Computed values

CaCdFeF6 [P4_2nm, No. 102]; r2SCAN+U; average Bader volume per Ca atom: 11.8 Å^3; average Bader volume per Cd atom: 14.6 Å^3; average Bader volume per Fe atom: 10.0 Å^3; average Bader volume per F atom: 15.5 Å^3
CaVMnP2 [I-4m2, No. 119]; r²SCAN; average Bader volume per Ca atom: 14.0 Å^3; average Bader volume per V atom: 11.2 Å^3; average Bader volume per Mn atom: 12.6 Å^3; average Bader volume per P atom: 25.3 Å^3
KFeZrS3 [Cmcm, No. 63]; r²SCAN; average Bader volume per K atom: 20.5 Å^3; average Bader volume per Fe atom: 12.3 Å^3; average Bader volume per Zr atom: 12.9 Å^3; average Bader volume per S atom: 28.5 Å^3
Ba2Pt4Sb3As [P-4m2, No. 115]; r²SCAN; average Bader volume per Ba atom: 24.8 Å^3; average Bader volume per Pt atom: 24.5 Å^3; average Bader volume per Sb atom: 22.6 Å^3; average Bader volume per As atom: 20.1 Å^3
NaLuRuH6 [F-43m, No. 216]; r²SCAN; average Bader volume per Na atom: 7.7 Å^3; average Bader volume per Lu atom: 14.0 Å^3; average Bader volume per Ru atom: 16.4 Å^3; average Bader volume per H atom: 7.2 Å^3
MnPt3Al [C2/c]; r²SCAN; average Bader volume per Mn atom: 9.6 Å^3; average Bader volume per Pt atom: 19.6 Å^3; average Bader volume per Al atom: 5.2 Å^3
NbSe2Br2 [C2/m]; r2SCAN+rVV10; average Bader volume per Nb atom: 13.2 Å^3; average Bader volume per Se atom: 27.0 Å^3; average Bader volume per Br atom: 30.8 Å^3
Y3NiCu3 [C2/m, No. 12]; r²SCAN; average Bader volume per Y atom: 17.0 Å^3; average Bader volume per Ni atom: 19.2 Å^3; average Bader volume per Cu atom: 22.7 Å^3
Y8SiSe3S3 [R-3m]; r²SCAN; average Bader volume per Y atom: 18.7 Å^3; average Bader volume per Si atom: 32.0 Å^3; average Bader volume per Se atom: 32.0 Å^3; average Bader volume per S atom: 27.9 Å^3
Li15Ta16O48 [R3, No. 146]; r²SCAN; average Bader volume per Li atom: 3.1 Å^3; average Bader volume per Ta atom: 9.0 Å^3; average Bader volume per O atom: 13.6 Å^3
CsLiLaCl5 [C2/c, No. 15]; r2SCAN+rVV10; average Bader volume per Cs atom: 39.3 Å^3; average Bader volume per Li atom: 3.9 Å^3; average Bader volume per La atom: 20.7 Å^3; average Bader volume per Cl atom: 38.1 Å^3
ZnSb2H4F16 [P-1]; r2SCAN+rVV10; average Bader volume per Zn atom: 8.5 Å^3; average Bader volume per Sb atom: 8.2 Å^3; average Bader volume per H atom: 0.9 Å^3; average Bader volume per F atom: 14.6 Å^3
Cs5NbS4F2 [Amm2, No. 38]; r2SCAN+rVV10; average Bader volume per Cs atom: 38.6 Å^3; average Bader volume per Nb atom: 14.8 Å^3; average Bader volume per S atom: 39.8 Å^3; average Bader volume per F atom: 18.9 Å^3
Li3GdAs2 [P-3m1, No. 164]; r²SCAN; average Bader volume per Li atom: 3.6 Å^3; average Bader volume per Gd atom: 18.4 Å^3; average Bader volume per As atom: 38.7 Å^3
Ba2MgIn [Fm-3m, No. 225]; r²SCAN; average Bader volume per Ba atom: 33.5 Å^3; average Bader volume per Mg atom: 39.1 Å^3; average Bader volume per In atom: 52.7 Å^3
Cs2PtCl4F2 [I4/mmm, No. 139]; r2SCAN+rVV10; average Bader volume per Cs atom: 36.1 Å^3; average Bader volume per Pt atom: 13.4 Å^3; average Bader volume per Cl atom: 28.8 Å^3; average Bader volume per F atom: 17.4 Å^3
Sr2LuCrO6 [C2/m, No. 12]; r2SCAN+U; average Bader volume per Sr atom: 16.1 Å^3; average Bader volume per Lu atom: 11.1 Å^3; average Bader volume per Cr atom: 6.2 Å^3; average Bader volume per O atom: 13.0 Å^3
Ca3Pd5Zn2 [P4/mbm]; r²SCAN; average Bader volume per Ca atom: 13.5 Å^3; average Bader volume per Pd atom: 24.4 Å^3; average Bader volume per Zn atom: 13.5 Å^3
BaHgPaCl6 [P-31c]; r2SCAN+rVV10; average Bader volume per Ba atom: 29.2 Å^3; average Bader volume per Hg atom: 44.6 Å^3; average Bader volume per Pa atom: 19.8 Å^3; average Bader volume per Cl atom: 35.9 Å^3
Tl2SrNb6Cl18 [R-3, No. 148]; r²SCAN; average Bader volume per Tl atom: 32.1 Å^3; average Bader volume per Sr atom: 19.4 Å^3; average Bader volume per Nb atom: 13.8 Å^3; average Bader volume per Cl atom: 27.8 Å^3
Ca3Rh2Sb3 [Cmcm, No. 63]; r²SCAN; average Bader volume per Ca atom: 14.5 Å^3; average Bader volume per Rh atom: 25.7 Å^3; average Bader volume per Sb atom: 32.0 Å^3
Na2CaCuBr5 [Cmc21]; r2SCAN+rVV10; average Bader volume per Na atom: 10.7 Å^3; average Bader volume per Ca atom: 13.3 Å^3; average Bader volume per Cu atom: 15.0 Å^3; average Bader volume per Br atom: 37.9 Å^3
CaFeRuAs2 [I-4m2, No. 119]; r²SCAN; average Bader volume per Ca atom: 14.3 Å^3; average Bader volume per Fe atom: 12.2 Å^3; average Bader volume per Ru atom: 18.9 Å^3; average Bader volume per As atom: 23.5 Å^3
LaCuZnIn [F-43m]; r²SCAN; average Bader volume per La atom: 21.6 Å^3; average Bader volume per Cu atom: 18.8 Å^3; average Bader volume per Zn atom: 19.1 Å^3; average Bader volume per In atom: 24.1 Å^3
Ca2Mg2Bi3 [C2/m, No. 12]; r2SCAN+rVV10; average Bader volume per Ca atom: 15.9 Å^3; average Bader volume per Mg atom: 8.2 Å^3; average Bader volume per Bi atom: 54.3 Å^3
Hf2MnAu [P4/mmm, No. 123]; r²SCAN; average Bader volume per Hf atom: 15.9 Å^3; average Bader volume per Mn atom: 18.1 Å^3; average Bader volume per Au atom: 24.2 Å^3
RbInGeTe3 [Cmcm, No. 63]; r2SCAN+rVV10; average Bader volume per Rb atom: 29.6 Å^3; average Bader volume per In atom: 22.1 Å^3; average Bader volume per Ge atom: 20.5 Å^3; average Bader volume per Te atom: 44.5 Å^3
ScZrFeNi [P4mm]; r²SCAN; average Bader volume per Sc atom: 11.1 Å^3; average Bader volume per Zr atom: 14.3 Å^3; average Bader volume per Fe atom: 19.1 Å^3; average Bader volume per Ni atom: 19.6 Å^3
BaPd4Au8 [I4/mmm, No. 139]; r²SCAN; average Bader volume per Ba atom: 22.6 Å^3; average Bader volume per Pd atom: 15.9 Å^3; average Bader volume per Au atom: 19.6 Å^3
BaSrPtSi [R3m, No. 160]; r2SCAN+rVV10; average Bader volume per Ba atom: 41.1 Å^3; average Bader volume per Sr atom: 40.5 Å^3; average Bader volume per Pt atom: 31.1 Å^3; average Bader volume per Si atom: 23.5 Å^3
Cs2PbBi [Pbcm, No. 57]; r2SCAN+rVV10; average Bader volume per Cs atom: 41.4 Å^3; average Bader volume per Pb atom: 44.2 Å^3; average Bader volume per Bi atom: 53.0 Å^3
CaZrO3 [R-3c, No. 167]; r²SCAN; average Bader volume per Ca atom: 12.4 Å^3; average Bader volume per Zr atom: 9.9 Å^3; average Bader volume per O atom: 14.5 Å^3